Calculated properties

the Pb₃B₂O₆(001) surface in #12 was studied in band alignment (HSE06, as a correction to r²SCAN+rVV10), where its minimum band offset relative to CdTe (HSE06) equals -0.05 eV, its conduction-band discontinuity with respect to CdTe (HSE06 hybrid functional, lowest-energy surface) equals 2.2 eV and its hybrid-functional (HSE06) hole barrier ΔEv from CdTe for the most stable surface equals -0.05 eV.